Calculated properties

r2SCAN gives GaRe3N6 [P6_322, No. 182] a modulus of elasticity in shear of 127 GPa and a Young's modulus (Y) of 318 GPa.
r²SCAN+rVV10 gives Cs2NaLi3Bi2 [R3m] a bulk elastic modulus of 10 GPa.
r2SCAN gives V10Si3O16 [R-3m, No. 166] a calculated density of 4.85 g/cm3, a decomposition energy ΔEd (compound minus competing phases) of 41 meV atom⁻¹ and a cohesive energy of 6.14 eV/atom.
HSE06 gives Al2SiSe [Pna2_1, No. 33] a volume per atom of 23.4 Å³ per atom.
r²SCAN+rVV10 predicts that ordered Nd2Te0.5Se2.5 [P2_1/m, No. 11] has a calculated density of 6.66 g/cm3 and a decomposition energy ΔEd (compound minus competing phases) of 0 meV atom⁻¹.
r2SCAN predicts that a Sc2Re3Si(0001) slab [P6_3/mmc, No. 194] has a surface formation energy of 2.05 J/m2.
r2SCAN predicts that a NiPd2Te2(20-21) slab [P321, No. 150] (spin-restricted) has a surface formation energy of 0.66 J/m2.
r2SCAN gives Sr2VO4Cl [Pbcm, No. 57] a magnetic moment per atom of 0.00 μB/atom.
r2SCAN gives Ni8Cu6Zn [P-3m1, No. 164] a modulus of elasticity in shear of 77 GPa and a Young's modulus (Y) of 204 GPa.
r2SCAN gives Sr6PbGeO2 [Pmc2_1, No. 26] a calculated density of 5.22 g/cm3, a decomposition energy ΔEd (compound minus competing phases) of 8 meV atom⁻¹ and a cohesive energy of 3.93 eV/atom.
r2SCAN predicts that ordered NiIn0.5Ga0.5 [P6_3/mmc, No. 194] has a bulk elastic modulus of 139 GPa.
r2SCAN gives silver orthothioarsenite [P2_13, No. 198] a calculated density of 4.90 g/cm3 and a cohesive energy of 3.05 eV/atom. Measurements on Ag3AsS3 (proustite, R3c) find a density of 5.57 g/cm³ (298 K).